[PBE0-D3(BJ)//ωB97X-D3(BJ)] reaction FeBr₂(CO)₂(g) → FeBr₂(CO)(g) + CO(g) (remark: not checked against measurements): ΔE_diss(0 K) = 0.64 eV
[PBE0-D3(BJ)//ωB97X-D3(BJ)] reaction C₂HF₅(g) → CHF₂CF₂(g) + F(g), parent molecule: pentafluoroethane (remark: not checked against measurements): ΔE_diss(0 K) = 5.21 eV
[r²SCAN+rVV10] a single Cu adatom on Ir(111) (remark: this method missed its lab check on barriers): lowest-barrier direction's hop activation energy = 0.164 eV
[PBEsol on r²SCAN geometries] Al₂O₃, recoiling Al atom, corundum structure, PKA coordinated by 6 O, 190-atom supercell at 0 K, recoil direction [1 -0.12 -0.88 -0.05], 38° from the direction to a bonded neighbor, impact parameter 0.8 Å with the Al atom 2.7 Å ahead, single trajectory, PKA energy 81 eV (remark: not checked against measurements): stored energy E_stored of the displacement damage after structural relaxation = 10.88 eV
[a mean-field microkinetic model on r²SCAN+rVV10//rev-vdW-DF2 (worse than guessing on published processes)] thermal ALD of Rh on Rh(111) using RhH(PF₃)₄ and H₂O₂, doses: 10 Pa for 2 s then 100 Pa for 10 s, with 5 s purges (remark: this model missed its lab check; the slab's lower magnetic state isn't used; unlimited, CVD-like growth from an endless supply of gas, with solid Rh2P favoured): net Rh growth per cycle at 100 °C = 2.6 atoms/nm²
[r2SCAN meta-GGA] amorphous 3:2:1 indium-gallium-zinc oxide, In atom (bonded to 5 O; 3.88 Å from the defect) at interstitial H (charge -1; as a hydroxyl; nearest metals Ga at 2.3 Å, Zn at 2.5 Å, Ga at 2.6 Å, In at 2.8 Å and In at 2.8 Å) (remark: not checked against measurements; a learned potential made the glass; metals trap two of the electrons, and in HSE06 such forms are almost never as stable as charge +1; includes a lasting rearrangement of the glass; without the cell's charged background, about 0.2 eV higher per unit of positive charge; with the core hole its sign may differ): initial-state chemical shift of the In 1s binding energy from its mean in the defect-free film = 0.00 eV, initial-state In 1s core-level binding energy shift relative to the same atom in the defect-free structure = -0.28 eV
[r²SCAN+rVV10] unsupported (101) thin film of I41/amd anatase TiO₂ with a thickness of 4 metal-atom layers, 2×1 supercell, 1 H₂O adsorbed on each surface per 39 Å² cell (remark: not checked against measurements; these methods wrongly put other TiO2 phases below rutile): formation energy from bulk rutile (P42/mnm) and free H₂O molecules at 0 K = 121.0 meV per cation, ΔE_bulk of the parent crystal vs. rutile (P42/mnm) = -4.3 meV per cation
[r²SCAN-D4//PBE0-D3(BJ)] gas-phase reaction MgCpI → MgCp + I (remark: not checked against measurements): enthalpy of bond dissociation at 298 K = 336.6 kJ mol⁻¹
[RPBE on rescaled rev-vdW-DF2 geometries] In_Si in CsCl-type RuSi(110) (Ru/Si termination, site depth 2.1 Å) (remark: the same calculation in rev-vdW-DF2 missed its lab check on pure metals): reaction energy of In-for-Si substitution by InH₃ gas, with 3/2 H₂(g) and solid Si as by-products = 0.74 eV, segregation energy E_seg with respect to the same type of site at a depth of 4.2 Å (negative if this site is favoured) = 0.13 eV
[HSE06 ΔSCF on r²SCAN+rVV10 geometries] (101) surface of α-cristobalite SiO₂ with a single-silanol density of 4.9 nm⁻², C atom (in C3H9NSi; bonded to 3 H and Si) of the adsorbed product of the step O-SiMe2(NMe2)* + H → O-SiMe(NMe2)* + CH4 (earlier: SiMe2(NMe2)2 binds at O-H and loses NMe2 as HNMe2), coverage 0.61 × 10¹⁴ cm⁻² (remark: its lab check passed, but had no case like this; the product may have lower forms): C 1s core ionization energy (relative to the vacuum level of the surface with no adsorbate, calibrated using one experimental peak) = 289.95 eV
[r²SCAN with spin–orbit coupling + Boltzmann transport with a constant mean free path] Ni2NbAl (space group Fm-3m), r2SCAN structure (remark: not checked against measurements; the lattice has imaginary phonons at 295 K in one or more functionals): three-axis average of the transverse orbital MR at a field-mean free path product of 100 T nm = 0.62 %, three-axis average of the transverse orbital MR at a field-mean free path product of 1000 T nm = 36 %, longitudinal Lorentz-force magnetoresistance Δρ/ρ_0 (three-axis mean, B × mean free path = 100 T nm) = 0.25 %, longitudinal Lorentz-force magnetoresistance Δρ/ρ_0 (three-axis mean, B × mean free path = 1000 T nm) = 5.2 %
[ωB97M-V/SMD//B3LYP-D4] cleavage of the Si–O bond by HF in water for the Si(OSiH₃)F₂-OSiH₃ cluster model of SiO₂, 3 additional explicit water molecules, 1 M etchant, associative mechanism (remark: this method missed its lab check): electronic energy of the reactant complex relative to the isolated reactants = -30.2 kJ mol⁻¹, electronic energy of the first transition state (Si–F bond formation with 2 hydrogen transfers) with respect to the isolated reactants = -20.7 kJ mol⁻¹, relative electronic energy of the first intermediate (adduct, separated reactants = 0) = -51.5 kJ mol⁻¹, electronic energy of the hydrogen-transfer transition state (TS2) referenced to the infinitely separated reactants = -26.7 kJ mol⁻¹, ΔE_el(separated reactants → adduct IM2) = -28.6 kJ mol⁻¹, electronic energy ΔE of the third TS (rupture of the Si–O bond) measured from the isolated reactants = -17.8 kJ mol⁻¹
[PBE0-D3(BJ)] gaseous CH3CH(CH3)CHC(CH3)CH3: C–H distance = 1.09 Å, minimum C-C distance = 1.330 Å, upper end of the C-C bond length range = 1.53 Å
[r2SCAN meta-GGA] polar o-Hf₀.₅Zr₀.₅O₂ with 6.25% of the cations replaced by Gd and 1.56% of the O sites left vacant as compensation, biaxially strained (0%) (111) film, single Hf₁₅Zr₁₅Gd₂O₆₃ SQS, coherent polarization reversal, O-crossing path through Pbcm (cation planes traversed) (remark: the same calculation in r2SCAN+rVV10 missed its lab check; real films switch at far lower fields): forward-switching intrinsic E_c, from the steepest gradient of the energy–polarization path = 17.9 MV/cm, intrinsic switching field from the maximum slope of the energy path, backward = 17.0 MV/cm
[r²SCAN+rVV10] wurtzite CoO(0001) with 5.7 bridging OH per nm² (a model of native cobalt oxide), reaction O-H* + hexyne → O-(hexyne·H)* (hexyne = 3-hexyne), 1.40 nm² supercell: net Bader charge of the reacting H atom at the TS = 0.56 e, net Bader charge of the reacting C atom at the TS = -0.24 e
[PBE0-D3(BJ)//ωB97X-D3(BJ)] reaction SnF₄(NH₃)(g) → SnF₄(g) + NH₃(g) (remark: not checked against measurements): ΔE_diss(0 K) = 1.18 eV